CsOH·2H2O (Pca21); r2SCAN shifted to the HSE06 gap; onset of direct absorption at 1 per μm 6.66 eV; calculated onset above band gap 0.23 eV; onset of direct absorption at 10 per μm 7.75 eV; direct absorption at 589 nm 0.00 per μm; efficiency of an ideal solar cell 0.5 μm thick by direct absorption 0.0 %
TlYGeBr6 (P312); r2SCAN+rVV10 shifted to the HSE06 gap; onset of direct absorption at 1 per μm 4.17 eV; calculated onset above band gap 0.26 eV; onset of direct absorption at 10 per μm 4.19 eV; direct absorption at 589 nm 0.00 per μm; efficiency of an ideal solar cell 0.5 μm thick by direct absorption 0.0 %
C4H5ClN2O4 (P21/c); r2SCAN+rVV10 shifted to the HSE06 gap; onset of direct absorption at 1 per μm 4.76 eV; calculated onset above band gap 0.08 eV; onset of direct absorption at 10 per μm 4.91 eV; direct absorption at 589 nm 0.00 per μm; efficiency of an ideal solar cell 0.5 μm thick by direct absorption 0.0 %
Tl3PO4 (P63); r2SCAN shifted to the HSE06 gap; onset of direct absorption at 1 per μm 3.99 eV; calculated onset above band gap 0.55 eV; onset of direct absorption at 10 per μm 4.13 eV; direct absorption at 589 nm 0.00 per μm; efficiency of an ideal solar cell 0.5 μm thick by direct absorption 0.0 %
C7H4CdN4O3 (P21/c); r2SCAN+rVV10 shifted to the HSE06 gap; onset of direct absorption at 1 per μm 4.54 eV; calculated onset above band gap 0.03 eV; onset of direct absorption at 10 per μm 4.61 eV; direct absorption at 589 nm 0.00 per μm; efficiency of an ideal solar cell 0.5 μm thick by direct absorption 0.0 %
NiSnF4 (C2); r2SCAN+U+rVV10 shifted to the HSE06 gap; onset of direct absorption at 1 per μm 4.08 eV; calculated onset above band gap 0.02 eV; onset of direct absorption at 10 per μm 4.29 eV; direct absorption at 589 nm 0.00 per μm; efficiency of an ideal solar cell 0.5 μm thick by direct absorption 0.0 %
HgC4N3H5Cl2 (P21/m); r2SCAN+rVV10 shifted to the HSE06 gap; onset of direct absorption at 1 per μm 4.21 eV; calculated onset above band gap 0.48 eV; onset of direct absorption at 10 per μm 4.44 eV; direct absorption at 589 nm 0.00 per μm; efficiency of an ideal solar cell 0.5 μm thick by direct absorption 0.0 %
RbMnIBr2 (P21/m); r2SCAN+U+rVV10 shifted to the HSE06 gap; onset of direct absorption at 1 per μm 4.68 eV; calculated onset above band gap 0.09 eV; onset of direct absorption at 10 per μm 4.91 eV; direct absorption at 589 nm 0.00 per μm; efficiency of an ideal solar cell 0.5 μm thick by direct absorption 0.0 %
ZnCrF5 (C2/c); r2SCAN+U shifted to the HSE06 gap; onset of direct absorption at 1 per μm 5.35 eV; calculated onset above band gap 0.60 eV; onset of direct absorption at 10 per μm 7.40 eV; direct absorption at 589 nm 0.00 per μm; efficiency of an ideal solar cell 0.5 μm thick by direct absorption 0.0 %
PbTcO4Cl (C2/m); r2SCAN+rVV10 shifted to the HSE06 gap; onset of direct absorption at 1 per μm 3.22 eV; calculated onset above band gap 0.14 eV; onset of direct absorption at 10 per μm 3.38 eV; direct absorption at 589 nm 0.00 per μm; efficiency of an ideal solar cell 0.5 μm thick by direct absorption 2.6 %
Cs4La3ErS8 (R-3m); r2SCAN+rVV10 shifted to the HSE06 gap (remark: 4f levels left out); onset of direct absorption at 1 per μm 3.39 eV; calculated onset above band gap 0.20 eV; onset of direct absorption at 10 per μm 3.69 eV; direct absorption at 589 nm 0.00 per μm; efficiency of an ideal solar cell 0.5 μm thick by direct absorption 1.7 %
Rb2Mg2HF5 (P4/mmm); r2SCAN shifted to the HSE06 gap; onset of direct absorption at 1 per μm 7.60 eV; calculated onset above band gap 0.13 eV; onset of direct absorption at 10 per μm 7.85 eV; direct absorption at 589 nm 0.00 per μm; efficiency of an ideal solar cell 0.5 μm thick by direct absorption 0.0 %
PbBAsS4 (P21); r2SCAN+rVV10 shifted to the HSE06 gap; onset of direct absorption at 1 per μm 2.82 eV; calculated onset above band gap 0.15 eV; onset of direct absorption at 10 per μm 3.10 eV; direct absorption at 589 nm 0.00 per μm; efficiency of an ideal solar cell 0.5 μm thick by direct absorption 6.3 %
LiBiCdF6 (P-31c); r2SCAN shifted to the HSE06 gap + SOC; onset of direct absorption at 1 per μm 5.25 eV; calculated onset above band gap 0.19 eV; onset of direct absorption at 10 per μm 5.37 eV; direct absorption at 589 nm 0.00 per μm; efficiency of an ideal solar cell 0.5 μm thick by direct absorption 0.0 %
MgCrBO4 (Pnma); r2SCAN+U shifted to the HSE06 gap; onset of direct absorption at 1 per μm 5.48 eV; calculated onset above band gap 0.26 eV; onset of direct absorption at 10 per μm 6.13 eV; direct absorption at 589 nm 0.00 per μm; efficiency of an ideal solar cell 0.5 μm thick by direct absorption 0.0 %
C26H27NO4 (P1); r2SCAN+rVV10 shifted to the HSE06 gap; onset of direct absorption at 1 per μm 4.47 eV; calculated onset above band gap 0.01 eV; onset of direct absorption at 10 per μm 4.66 eV; direct absorption at 589 nm 0.00 per μm; efficiency of an ideal solar cell 0.5 μm thick by direct absorption 0.0 %
Sr3LuFeO6 (R-3c); r2SCAN+U shifted to the HSE06 gap; onset of direct absorption at 1 per μm 3.69 eV; calculated onset above band gap 0.27 eV; onset of direct absorption at 10 per μm 4.08 eV; direct absorption at 589 nm 0.00 per μm; efficiency of an ideal solar cell 0.5 μm thick by direct absorption 0.8 %
Ba2SiO2S2 (P21/m); r2SCAN shifted to the HSE06 gap; onset of direct absorption at 1 per μm 4.95 eV; calculated onset above band gap 0.63 eV; onset of direct absorption at 10 per μm 5.63 eV; direct absorption at 589 nm 0.00 per μm; efficiency of an ideal solar cell 0.5 μm thick by direct absorption 0.0 %
C13H14FNO7S (P21); r2SCAN+rVV10 shifted to the HSE06 gap; onset of direct absorption at 1 per μm 4.43 eV; calculated onset above band gap 0.07 eV; onset of direct absorption at 10 per μm 4.43 eV; direct absorption at 589 nm 0.00 per μm; efficiency of an ideal solar cell 0.5 μm thick by direct absorption 0.0 %
SrPtWO6 (P312); r2SCAN shifted to the HSE06 gap + SOC; onset of direct absorption at 1 per μm 3.37 eV; calculated onset above band gap 0.22 eV; onset of direct absorption at 10 per μm 3.69 eV; direct absorption at 589 nm 0.00 per μm; efficiency of an ideal solar cell 0.5 μm thick by direct absorption 1.9 %
Rb2HfSi2O7 (P21/m); r2SCAN shifted to the HSE06 gap; onset of direct absorption at 1 per μm 7.10 eV; calculated onset above band gap 0.59 eV; onset of direct absorption at 10 per μm 7.53 eV; direct absorption at 589 nm 0.00 per μm; efficiency of an ideal solar cell 0.5 μm thick by direct absorption 0.0 %
MoO2(NO3)2 (P21/c); r2SCAN+rVV10 shifted to the HSE06 gap; onset of direct absorption at 1 per μm 4.51 eV; calculated onset above band gap 0.19 eV; onset of direct absorption at 10 per μm 4.58 eV; direct absorption at 589 nm 0.00 per μm; efficiency of an ideal solar cell 0.5 μm thick by direct absorption 0.0 %
CeCmZr2O7 (Imma); r2SCAN+U shifted to the HSE06 gap; onset of direct absorption at 1 per μm 3.36 eV; calculated onset above band gap 0.42 eV; onset of direct absorption at 10 per μm 6.15 eV; direct absorption at 589 nm 0.00 per μm; efficiency of an ideal solar cell 0.5 μm thick by direct absorption 1.8 %
C12H8N4O9 (P-1); r2SCAN+rVV10 shifted to the HSE06 gap; onset of direct absorption at 1 per μm 3.28 eV; calculated onset above band gap 0.01 eV; onset of direct absorption at 10 per μm 3.37 eV; direct absorption at 589 nm 0.00 per μm; efficiency of an ideal solar cell 0.5 μm thick by direct absorption 2.4 %
C14H10O2N2Cl2 (P-1); r2SCAN+rVV10 shifted to the HSE06 gap; onset of direct absorption at 1 per μm 4.20 eV; calculated onset above band gap 0.21 eV; onset of direct absorption at 10 per μm 4.20 eV; direct absorption at 589 nm 0.00 per μm; efficiency of an ideal solar cell 0.5 μm thick by direct absorption 0.0 %
MgI2 (R-3m); r2SCAN+rVV10 shifted to the HSE06 gap; onset of direct absorption at 1 per μm 4.95 eV; calculated onset above band gap 0.74 eV; onset of direct absorption at 10 per μm 5.58 eV; direct absorption at 589 nm 0.00 per μm; efficiency of an ideal solar cell 0.5 μm thick by direct absorption 0.0 %
FrRb2PdF5 (P4/mbm); r2SCAN shifted to the HSE06 gap; onset of direct absorption at 1 per μm 4.74 eV; calculated onset above band gap 0.07 eV; onset of direct absorption at 10 per μm 7.29 eV; direct absorption at 589 nm 0.00 per μm; efficiency of an ideal solar cell 0.5 μm thick by direct absorption 0.0 %
Zr2ON2 (C2); r2SCAN shifted to the HSE06 gap; onset of direct absorption at 1 per μm 3.17 eV; calculated onset above band gap 0.04 eV; onset of direct absorption at 10 per μm 3.47 eV; direct absorption at 589 nm 0.00 per μm; efficiency of an ideal solar cell 0.5 μm thick by direct absorption 3.0 %
Sr5Nb4O15 (P-3c1); r2SCAN shifted to the HSE06 gap; onset of direct absorption at 1 per μm 4.58 eV; calculated onset above band gap 0.19 eV; onset of direct absorption at 10 per μm 4.93 eV; direct absorption at 589 nm 0.00 per μm; efficiency of an ideal solar cell 0.5 μm thick by direct absorption 0.0 %
Bi(IO3)3 (P21/c); r2SCAN shifted to the HSE06 gap + SOC; onset of direct absorption at 1 per μm 4.05 eV; calculated onset above band gap 0.11 eV; onset of direct absorption at 10 per μm 4.28 eV; direct absorption at 589 nm 0.00 per μm; efficiency of an ideal solar cell 0.5 μm thick by direct absorption 0.0 %
CrF6 (R-3); r2SCAN+rVV10 shifted to the HSE06 gap; onset of direct absorption at 1 per μm 3.50 eV; calculated onset above band gap 0.12 eV; onset of direct absorption at 10 per μm 3.59 eV; direct absorption at 589 nm 0.00 per μm; efficiency of an ideal solar cell 0.5 μm thick by direct absorption 1.3 %
ordered LiTa0.5Nb0.5O3 (P4mm); r2SCAN shifted to the HSE06 gap; onset of direct absorption at 1 per μm 4.47 eV; calculated onset above band gap 0.91 eV; onset of direct absorption at 10 per μm 5.42 eV; direct absorption at 589 nm 0.00 per μm; efficiency of an ideal solar cell 0.5 μm thick by direct absorption 0.0 %